DFT results

We ran r2SCAN on a (111) film of Sn3 Yb1 (approximately 11 Å thick, with Pb on the outermost Sn sites) and found that its average DOS within approximately ±0.2 eV of the Fermi level is 0.440 states/eV per atom. When a vanadium substitutional in iron (Fe) (Fm-3m, No. 225) (1 of 27 replaced) is calculated with TM (remark: doubtful), the average DOS within approximately ±0.4 eV of the Fermi level is 1.238 states/eV per atom, the degree of spin polarisation around E_F is 14.78 % and the maximum local spin moment is 1.314 Bohr magnetons. We ran PET-OMAD-S (machine-learned potential) on a neutral strontium-site vacancy in Ag1 Pt3 Sn4 Sr2 (P-4m2, No. 115) (30 atoms per supercell, pure elements as reference) and found that its formation enthalpy is 3.4 eV. When an iridium-for-ruthenium substitution in pyrite-type ruthenium dioxide (1 of 8 replaced) is calculated with PET-OMat-S (machine-learned potential), the substitution energy is 0.7 eV. When a Bi3 Se2 Te1 Y6(010) slab (C2/m, No. 12) (film thickness 12.8 Å) is calculated with HSE06, the average DOS within approximately ±0.2 eV of the Fermi level is 0.417 states/eV per atom. We ran LDA on an Ag2 Ca1 Ga1(10-10) slab (R-3m, No. 166) (film thickness 5.2 Å) (remark: doubtful) and found that its average DOS within approximately ±0.2 eV of the Fermi level is 0.515 states/eV per atom. We ran r2SCAN on BaPdRhCd (Pmn21) (remark: doubtful: the cell and its end members may not have kept one structure) and found that its mixing energy relative to BaPd2Cd and BaRh2Cd in the Pmmn structure is 36.86 meV/atom. We ran r2SCAN on an In4 Sc4 Y5(101) slab (I4/m, No. 87) (film thickness 8.8 Å) and found that its average nearest-neighbor distance ⟨d_NN⟩ is 3.004 Å, its slab thickness between the outermost nuclei is 7.548 Å and its minimum atomic pair distance r_min is 2.851 Å. We ran r2SCAN on a palladium-for-cobalt substitution (site 1 of 2) in Co6 Nb1 W1 (P-6m2, No. 187) (1 of 18 replaced) (remark: doubtful) and found that its total magnetic moment per cell is 7.766 Bohr magnetons. When Ir5 Pt1 (P4/mmm, No. 123) is calculated with PET-MAD-S 1.6 (machine-learned potential), the atomic volume is 14 Å³ per atom. When Zr6RuInSi (P-6) is calculated with PBEsol, the calculated band gap is 0.0 eV. We ran HISS on a (110) film of Ca4 Pd5 Zr1 (thickness ≈ 10 Å, indexed as {110} in the underlying cubic cell, Cd substituted for the outermost Ca) and found that its calculated band gap is 0.0 eV. We ran r2SCAN on a neutral O interstitial in Hf3Rh4In (R-3m) (32-atom cell) and found that its average DOS within approximately ±0.4 eV of the Fermi level is 0.587 states/eV per atom. We ran HISS on silicon pyrophosphate (SiP2O7) (P2_1/c, No. 14) and found that its calculated maximum gap around the Fermi energy is 8.908 eV and its calculated HOMO-LUMO energy gap ΔE_HL is 8.908 eV. We ran PBEsol on a Ge2 Sc7 Te2(010) slab (Imm2, No. 44) (film thickness 13.7 Å) and found that its specific surface energy is 1.6 J/m2. We ran MACE-MPA-0 (machine-learned potential) on an As1 Rh1 Te1(010) slab (P2_1/c, No. 14) (film thickness 6.2 Å) and found that its specific surface energy is 0.8 J/m2. We ran BEEF-vdW on ScPd2Cu (I4/mmm) (remark: doubtful: it includes the strain energy of another functional's geometry) and found that its ΔE_f is -0.7 eV/atom. We ran SevenNet-l3i5 (machine-learned potential) on a ruthenium-for-tantalum substitution (site 1 of 2) in beta-bismuth tantalate (1 of 4 replaced) and found that its substitution energy is 7.4 eV. We ran r2SCAN on N substituting for O (site 3 of 3) in Y2ZrO5 (C2/c) (1 in 20) and found that its substitution energy is 5.4 eV. When Ba2PoMnO6 (Fm-3m) is calculated with vdW-DF-C09 (remark: not the ground state), the magnetic moment is 0.3 μB/atom. When PtSTe (Pm) is calculated with r2SCAN+D3(BJ), the a-axis lattice constant is 6.555 Å, the b lattice parameter is 3.786 Å and the c is 10.57 Å. We ran HSE06 on a (110) film of ordered AlP0.5As0.5 (≈8-Å-thick layer) and found that its calculated band gap is 1.9 eV. We ran N12-SX on an As1 Ba1 F1 Mg1(100) slab (P4/nmm, No. 129) (film thickness 6.5 Å) and found that its electron affinity is 2.2 eV. When TiTa (P4/nmm) is calculated with EAM (force field), the atomic volume is 18 Å³ per atom. When Ga substituting for Al (10-fold site) in PdAl2 (Pnma) (1 in 16) is calculated with r2SCAN, the substitution energy is 0.3 eV. We ran r2SCAN on the (010) surface of PbTiO3 (C2/m) (3.8 Å film) and found that its calculated band gap is 3.3 eV. We ran HSE06 on a neutral tin-site vacancy (site 3 of 4) in ordered Sn0.5Ge0.5S0.5Se0.5 (Pm, No. 6) (32 atoms per supercell, pure elements as reference) (remark: doubtful: it includes the strain energy of another functional's geometry) and found that its formation enthalpy is 2.4 eV. We ran r2SCAN on Cu4 La1 S4 Te4 Y3 (P1, No. 1) and found that its shear sound speed (polycrystalline) is 2.263 km s⁻¹ and its θ_D from the mean sound velocity is 267.5 K. We ran PBEsol on the (100) surface of Nb6MoCr (I4/mmm) (6.8 Å film) and found that its magnetic moment is 0.1 μB/atom. We ran HSE06 on the (001) surface of ScGaO3 (C2/c) (7.9 Å film) and found that its electron affinity is 2.6 eV. We ran r2SCAN on S substituting for P in MgNiP (P63/mmc) (1 in 8) and found that its average DOS within approximately ±0.4 eV of the Fermi level is 0.428 states/eV per atom. When the (110) surface of CaMgAuAl (C2/m) (8.1 Å film) is calculated with HSE06, the calculated band gap is 0.0 eV.